Simulation summary

1. orthorhombic Pd<sub>3</sub>Pt<sub>4</sub>Sn (space group Pmma): r²SCAN Sn-site V<sub>zz</sub> 3.14 ×10²¹ V/m², η of the EFG at Sn 0.71
2. monoclinic Li<sub>4</sub>CoCrO<sub>6</sub> (space group C2): HSE06 calculated electronic band gap 2.4 eV
3. tetragonal FrLiI<sub>2</sub> (space group P4/nmm): r²SCAN+rVV10 n(I 5p) per atom summed over filled states 5.7, mean energy of the filled iodine 5p states measured from the valence band edge -1.18 eV
4. tetragonal Bi<sub>2</sub>O<sub>2</sub>Te (bismuth oxytelluride) (space group I4/mmm): r²SCAN hole effective mass in the ab plane 0.24 mₑ, hole eff. mass (c direction) 22 mₑ
5. monoclinic NaTlN (space group C2/m): r²SCAN wavelength of the reflectance dip 500 nm, R<sub>min</sub> at the reflectivity dip 58 %
6. rhombohedral Ta<sub>2</sub>CTe<sub>2</sub> (space group R-3m): r²SCAN+rVV10 electronic density of states N(E<sub>F</sub>) with SO coupling 0.22 per eV per atom
7. triclinic MgB<sub>2</sub>H<sub>6</sub> (space group P1): r²SCAN density-of-states mass of conduction electrons 3.5 mₑ, N<sub>c</sub> at 300 K 1.6e+20 per cm³, spacing of the two lowest CBs 0.21 eV, hole density-of-states effective mass 17 mₑ, N<sub>V</sub> (300 K) 1.8e+21 per cm³, energy spacing of the two uppermost valence bands 0.03 eV
8. rhombohedral SrPdO<sub>3</sub> (space group R-3c): r²SCAN shifted to the HSE06 gap zero-frequency electronic refractive index 3.81, high-frequency relative permittivity 14.5, optical constant n at 589 nm 5.41, zero-frequency electronic birefringence Δn(0) 0.182, refractive-index anisotropy at 589 nm 0.366, absorption threshold for vertical transitions at α = 1 μm⁻¹ 1.23 eV
9. cubic NbMnCoAl (space group F-43m): r²SCAN atomic volume 13 A^3/atom
10. Ca6PtAs2 (space group P-62m): r²SCAN+rVV10 net spin moment 0.1 Bohr magnetons per atom
11. trigonal NaTl<sub>3</sub>Mn<sub>2</sub>Br<sub>9</sub> (space group P-3m1): r²SCAN+U+rVV10 occupied Br 4p band center relative to the Fermi level -2.02 eV
12. ZnIn2SeS3 (space group P2/m): HSE06 calculated E<sub>g</sub> (direct) 2.17 eV, calculated band gap with SOC 2.11 eV
13. marcasite cobalt disulfide: r²SCAN reflectance at 450 nm 39 %, reflectance at 550 nm 38 %, reflectance at 633 nm 34 %, reflectance at 650 nm 33 %
14. monoclinic Sr<sub>2</sub>Zn<sub>3</sub>Al (space group Cm): r²SCAN 11 component of the elastic stiffness tensor in Voigt notation 62.4 GPa, 12 component of the elastic stiffness tensor in Voigt notation 26.2 GPa, 13 component of the elastic stiffness tensor in Voigt notation 21.2 GPa, 22 component of the elastic stiffness tensor in Voigt notation 94.3 GPa, 23 component of the elastic stiffness tensor in Voigt notation 27.1 GPa, 33 component of the elastic stiffness tensor in Voigt notation 61.6 GPa
15. monoclinic Y<sub>2</sub>MnO<sub>2</sub>Se<sub>2</sub> (space group C2/m): r²SCAN formation energy -2.6 eV atom⁻¹
16. monoclinic Sr<sub>2</sub>GaSnAs (space group P2<sub>1</sub>/m): r²SCAN+rVV10 44 component of the elastic stiffness tensor in Voigt notation 25.0 GPa, 55 component of the elastic stiffness tensor in Voigt notation 15.5 GPa, 66 component of the elastic stiffness tensor in Voigt notation 21.1 GPa, 15 component of the elastic stiffness tensor in Voigt notation 8.2 GPa, 25 component of the elastic stiffness tensor in Voigt notation -1.3 GPa, 35 component of the elastic stiffness tensor in Voigt notation 3.1 GPa